Simulation summary

| crystal | case | functional | remark | vibrational frequency in the harmonic approximation [cm^-1] |
|---|---|---|---|---|
| alpha-cristobalite SiO2 (101) surface carrying 4.9 × 10¹⁴ single silanols/cm² | band of the bend of CH bonded to two C (the 5th highest in wavenumber of 8 such; one mode per cell) at the reacting site after the step O-H* + SiPh(OMe)3 → O-SiPh(OMe)2* + MeOH, 1.6 nm² cell | rev-vdW-DF2 | such values missed their lab check in r2SCAN+rVV10; the product may have lower forms | 905 |